At the PET-MAD-S 1.6 (machine-learned potential) level, Ga3Al3N5P in No. 156 (uniaxial strain ∥ [1-100]: +0.5%) shows a volume per atom of 12 A^3/atom.

According to PBE, an ultrathin sheet of ordered W0.5Mo0.5Se2 has a unit cell dimension a of 3.321 Å, a lattice parameter b of 5.753 Å, an average nearest-neighbor distance of 2.543 Å and a thickness between the outermost atoms of 3.347 Å.

According to PBE, ordered Mg0.5Zn0.5O in No. 166 (with the lattice vectors of MgMnO2) has an average nearest-neighbor distance of 2.172 Å and a mean distance d_avg of the 6 nearest atoms from the Zn site of 2.208 Å.

According to PBE, Lu2FeGe3 in No. 194 has a highest spin moment of any atom of 1.610 μ_B.

At the PBEsol level, GeSiN2O in Cm (+2% biaxial strain in the (001) plane) shows an average electron effective mass of 0.45 m_0.

According to PBEsol, NbTi3Al4 in No. 123 has an E_f of -0.4 eV/atom.

According to PBEsol, La2FeAlO6 in No. 123 (at 10 GPa) (remark: doubtful) has a highest spin moment of any atom of 2.062 μ_B.

According to PET-OMAD-S (machine-learned potential), ordered Ta0.5Nb1.5AsN in No. 8 has a G_VRH of 130.9 GPa and a polycrystalline Young's modulus (Hill) of 328.3 GPa.